DFT results

Within r2SCAN+rVV10, a shorted capacitor of wurtzite AlN (0001) between Mo(110) electrodes (10 cation planes thick, bcc Mo strained to fit the film, abrupt single-domain model, at the interface that the polarization points toward) (remark: not checked against measurements) is found to have an areal density of contacts between aluminum in the film and molybdenum in the electrode of 21.6 per nm², a smallest interatomic separation between film-side Al and electrode-side Mo of 2.75 Å and an average Al(film)–Mo(electrode) bond length of 2.95 Å.